First-principles data

PBEsol + harmonic transition-state theory on rescaled r2SCAN geometries and vibrations run on Pd2Si (space group P-62m), B_i migration, along the axis of minimum mobility, little anisotropy (remark: not checked against measurements) finished: log₁₀ D (D in m²/s) at 100 °C = -24.8, log₁₀ D (D in m²/s) at 400 °C = -16.6, log₁₀ D (D in m²/s) at 800 °C = -12.9, Arrhenius activation energy E_a of diffusion at 400 °C = 1.35 eV, log10 of the diffusion pre-exponential factor D_0 (m²/s) at 400 °C = -6.5
rev-vdW-DF2//r2SCAN+rVV10 run on initially bare Rh(111), after adsorbing 5.4 S per nm², removal of one surface atom as Rh(g), 0.75 nm² cell (remark: not checked against measurements; an upper bound; r2SCAN+rVV10's magnetism here may be an artefact) finished: E_rem, lowest value among the sites found, any ligands sourced from the surface = 7.65 eV
optB88-vdW//rev-vdW-DF2 run on the reaction CH3OH* → CH2OH* + H* on Ir(211) precovered with 1.6 hfac per nm², 1.82 nm² cell, hfac: hexafluoroacetylacetonate (remark: the same calculation in rev-vdW-DF2 missed its lab check on clean surfaces' barriers) finished: E_a from the adsorbed reactant = 0.69 eV, reverse reaction barrier with respect to separately adsorbed products = 1.08 eV
r2SCAN run on amorphous InGaO_x (In/Ga = 1/5), Ga atom (bonded to 4 O; 3.17 Å from the defect) at an O vacancy (charge 0; the missing O was bonded to 3 Ga; nearest metals Ga at 1.4 Å, Ga at 1.6 Å, Ga at 2.8 Å, Ga at 3.2 Å and Ga at 3.4 Å) (remark: such values missed their lab check; a learned potential made the glass) finished: NQCC C_Q for Ga-71 = -16.7 MHz, EFG asymmetry parameter η = 0.60
r2SCAN molecular dynamics run on bare monoclinic HfO2(-111), one impact of a neutral 25 eV Br atom, incident along the normal, aimed at a point 0.1 Å from the highest Hf atom, on a line that passes 1.69 Å from O at the top and 0.10 Å from Hf 0.9 Å below the top, slab at 0 K, depths below the host's highest atom, negative above it (remark: one trajectory, not a mean) finished: shortest projectile–atom distance in the 1.2 fs snapshot = 4.03 Å, shortest projectile–atom distance in the 9.2 fs snapshot = 3.47 Å, shortest projectile–atom distance in the 17.3 fs snapshot = 2.92 Å, shortest projectile–atom distance in the 25.3 fs snapshot = 2.43 Å, shortest projectile–atom distance in the 33.5 fs snapshot = 2.04 Å, shortest projectile–atom distance in the 42.8 fs snapshot = 1.66 Å
HSE06 run on wurtzite AlN (space group P6_3mc), complex of S replacing N and Mg replacing Al (S_N–Mg_Al), charge +1, spin 1/2, about Cs symmetry, nucleus: N with 4 Al at 1.86 to 1.90 Å, 2.96 Å from the atom with the most spin, mean of 2 alike finished: a_iso(¹⁴N) = 0.97 MHz, nitrogen-14 anisotropic hyperfine parameter (A∥ − a)/2 = 1.66 MHz, quadrupolar coupling constant C_Q for nitrogen-14 = -0.09 MHz, site spin magnetisation (Voronoi-cell integration) = 0.027 electrons, l = 0 projected spin population in the atom's PAW sphere = 0.001 electrons, net p-electron spin within the atom's projector augmented-wave sphere = 0.020 electrons
HSE06 on r2SCAN geometries run on amorphous In-Ga-Zn-O (In:Ga:Zn = 5:1:6), undefected (remark: such values missed their lab check; a learned potential made the glass) finished: ¹⁷O NMR quadrupolar coupling C_Q (mean absolute value, averaged over 7 melt-quench models) = 3.09 MHz, lowest per-sample mean magnitude of the ¹⁷O nuclear quadrupole coupling constant C_Q across 7 quenched samples = 2.79 MHz, mean ¹⁷O QCC magnitude (C_Q, highest of 7 quenched configurations) = 3.22 MHz, 1σ spread of the average magnitude of the ¹⁷O nuclear quadrupole coupling constant (C_Q) over 7 quenched structures = 0.15 MHz, mean size of the quadrupole coupling C_Q of ⁶⁷Zn, mean over 7 quenched samples = 21.2 MHz, mean size of the quadrupole coupling C_Q of ⁶⁷Zn, lowest of 7 quenched samples = 20.6 MHz
PBEsol on r2SCAN geometries run on Ni2Si (space group Pnma), interstitial Re (remark: not checked against measurements; it pushes an atom of Ni off its site) finished: Re defect formation energy (reference: elemental bulk Re) = 4.10 eV
HISS run on A-type La2O3, Cu replacing La (Cu_La), N↑ − N↓ equivalent to 1 μB at q = -1 and 0 μB at q = -2 (remark: it has rearranged away from the named sites; such values missed their lab check) finished: vertical luminescence energy for conduction-band electron capture, initial defect charge -1 = 0.65 eV, vertical photoionization energy for electron emission from charge state -2 = 4.65 eV
RPBE on r2SCAN geometries run on Ru (space group P6_3/mmc), Rh diffusion by exchange with a vacancy, Ru-site substitutional–vacancy pair, vacancy also on the Ru site (remark: not checked against measurements) finished: migration barrier within the (001) plane = 2.15 eV, upper bound on the migration barrier for three-dimensional diffusion = 2.17 eV, peak energy of the highest impurity–vacancy exchange step, measured from the most strongly bound impurity–vacancy pair = 2.03 eV, solute–vacancy binding energy (positive = attractive) = 0.11 eV
RPBE//rev-vdW-DF2 run on reaction Al(C2H5)3* → Al(C2H5)2* + C2H5* on Al-terminated γ-TiAl(110) precovered with 7.3 Br per nm², slab cell with a surface area of 1.37 nm² (remark: the surface itself rearranges; the layer has a lower arrangement that the search missed; the saddle has no imaginary mode on a rigid slab; may include a further rebuilding of the surface; the saddle is mainly another motion than the bond's breaking) finished: E_a from the adsorbed reactant = 0.35 eV
r2SCAN run on SiC (space group P63mc), Al on Si's site at the Si core of the basal 90° Shockley partial, 4H polytype, Burgers vector 1/3⟨1-100⟩, line along ⟨11-20⟩, glide plane (0001), core structure: glide set, with the single-period reconstruction, one defect per 12.3 Å of line (remark: this method missed its lab check in Si) finished: E_b to the dislocation (E_b > 0 attractive), E_F − E_VBM = 0.51 eV = 1.40 eV, E_b to the dislocation (E_b > 0 attractive), E_F − E_VBM = 2.07 eV = 0.45 eV
r2SCAN run on chlorine substituting for oxygen in amorphous indium gallium zinc oxide (In:Ga:Zn = 3:1:1), first shell of the O site before the defect is introduced: Ga at 1.87 Å, In at 2.18, 2.25 and 2.30 Å (remark: a learned potential made the glass; not checked against measurements; one site in one model) finished: Fermi level, counted upwards from the conduction band minimum, at which the ion takes two electrons and parts into a neutral O vacancy and a distant ion (charge +1) = 0.59 eV
r2SCAN with HSE06 band edges run on zircon-type ZrSiO4, B interstitial defect (B_i), under the most favourable growth conditions for the dopant, Δμ_B = -0.16 eV relative to the elemental phase (remark: a lower state may be missing; not checked against measurements) finished: E_f(q = +2, E_F = E_VBM) = -2.91 eV, E_f(q = +1, E_F = E_VBM) = 0.68 eV, E_f(q = 0, E_F = E_VBM) = 6.25 eV, E_f(q = -1, E_F = E_VBM) = 10.74 eV, E_f(q = -2, E_F = E_VBM) = 16.13 eV, E_f(q = -3, E_F = E_VBM) = 21.69 eV
TASK on r2SCAN+rVV10 geometries run on a shorted capacitor of polar (Pca21) Hf0.5Zr0.5O2 (001) between O-ended IrO2(100) electrodes, 8 cation planes thick, ordered alloy, rutile IrO2 strained to fit the film, abrupt single-domain model, polarization counted from cubic fluorite, with 1/2 N added for each outermost cation at its top interface, at the top electrode (remark: the same calculation in r2SCAN+rVV10 missed its lab check; an electrode reconstructed; includes any change in the interface's bonding) finished: change in electron barrier height on polarisation reversal (pointing away from the electrode minus towards it) = 0.26 eV
r2SCAN run on substitutional Si on Mo sites at the MoSi2(110)/TiN(111) interface (tetragonal MoSi2, Ti-terminated TiN), TiN strained 0.9% and 0.6% to fit a 4:9 surface-cell match at 0.1°, antisite density one per 0.71 nm² (remark: not checked against measurements; an idealized interface, with no sites tried inside the TiN; the conductor would break within itself first) finished: fracture-surface segregation energy of an antisite atom in MoSi2, from a bulk substitutional site to the MoSi2 fracture surface, negative if bound = -4.21 eV
HSE06 on r2SCAN+rVV10 geometries run on beryllium- and germanium-codoped wurtzite GaN, with 8.33% and 8.33% of cation sites occupied, respectively, σ = 0, single SQS configuration, Ga40Be4Ge4N48 (remark: this method missed its lab check) finished: computed energy gap (counting any defect levels) = 3.05 eV
PBE0-D3(BJ)//ωB97X-D3(BJ) run on intermediate of the gas-phase ligand exchange Pt(CH3)2(cod) + AlH(CH3)2 → PtH(CH3)(cod) + Al(CH3)3, singlet, with both the old and the new bonds; cod: 1,5-cyclooctadiene (remark: not checked against measurements) finished: relative enthalpy at 298 K (vs. separated reactants) = -83.0 kJ mol⁻¹
binary-encounter-Bethe (BEB) theory on G0W0 levels//ωB97X-D3(BJ) run on gaseous Mo(C6H6), name: (benzene)molybdenum (remark: not checked against measurements) finished: total electron impact ionisation cross-section at 8 eV = 1.78 Å², total electron impact ionisation cross-section at 10 eV = 3.63 Å², total electron impact ionisation cross-section at 12 eV = 5.66 Å², total electron impact ionisation cross-section at 15 eV = 8.92 Å², total electron impact ionisation cross-section at 20 eV = 13.8 Å², total electron impact ionisation cross-section at 30 eV = 20.1 Å²
transition-state theory on rev-vdW-DF2//r2SCAN+rVV10 run on (01-12) surface of α-AlF3 at its hexacoordinate site, ligand transfer F* + SiHCl(CH3)2 → H* + SiFCl(CH3)2, which hands H to a top Al atom (originally bonded to 6 F), 1.92 nm² slab cell (remark: r2SCAN+rVV10 missed its lab check on barriers; a higher saddle may lie on the way; a lower path may exist; the barrier may be largely the molecule's release from another site; the products lie above the transition state) finished: log10 of the rate per empty site in s⁻¹ for gas-phase reactant at 1 Torr crossing the barrier at 150 °C = -1.5, log10 of the rate per empty site in s⁻¹ for gas-phase reactant at 1 Torr crossing the barrier at 250 °C = -1.4, log10 of the rate per empty site in s⁻¹ for gas-phase reactant at 1 Torr crossing the barrier at 350 °C = -1.2, lg(k/s⁻¹) at 150 °C, reactant already adsorbed = 0.6, lg(k/s⁻¹) at 250 °C, reactant already adsorbed = 2.7, lg(k/s⁻¹) at 350 °C, reactant already adsorbed = 4.1
LDA on r2SCAN+rVV10 geometries run on short-circuited TiN(111)/Hf0.5Zr0.5O2(001)/TiN(111) capacitor with a polar Pca2_1 film and Ti-terminated electrodes, 8 cation planes thick, ordered alloy, rock-salt TiN strained to fit the film, abrupt single-domain model, polarization counted from cubic fluorite, with Al in place of the metal of the electrode's first plane at its top interface, at the bottom electrode (remark: the same calculation in r2SCAN+rVV10 missed its lab check; electrons in the film probably pin an interface's barrier; includes any change in the interface's bonding) finished: change in electron barrier height on polarisation reversal (pointing away from the electrode minus towards it) = 0.51 eV
r2SCAN+rVV10 run on isolated ZnO(0001) slab of 6 cation planes built from the P6_3mc wurtzite phase, 2×2 slab, Cl⁻ on the positive side and H⁺ on the negative side, each at a coverage of 1 per 36 Å² (remark: not checked against measurements; unsure, as the film's gap is nearly or fully closed in r2SCAN+rVV10; includes the effect of the field from its faces' net charge; the bare film is only metastable) finished: HCl adsorption energy per pair of charges placed on the faces, relative to the clean slab (negative if exothermic) = -4.668 eV
HSE06 on r2SCAN geometries run on amorphous GaZnO_x (Ga/Zn = 1/2), O atom (bonded to 2 Ga and 1 Zn; 3.48 Å from the defect) at interstitial H (charge +1; as a hydroxyl; nearest metals Zn at 2.4 Å, Zn at 2.5 Å, Zn at 2.6 Å, Zn at 3.2 Å and Zn at 3.2 Å) (remark: such values missed their lab check; a learned potential made the glass) finished: ¹⁷O quadrupole coupling C_Q (eQV_zz/h) = 5.60 MHz
HSE06 on r2SCAN geometries run on a-Ga2O3, O atom (bonded to 2 Ga; 3.13 Å from the defect) at an O vacancy holding one H (charge -1; as H on metal; the missing O was bonded to 3 Ga; nearest metals Ga at 1.5 Å, Ga at 1.8 Å, Ga at 2.2 Å, Ga at 3.3 Å and Ga at 3.4 Å) (remark: such values missed their lab check; a learned potential made the glass; metals trap two of the electrons) finished: ¹⁷O quadrupole coupling C_Q (eQV_zz/h) = 5.76 MHz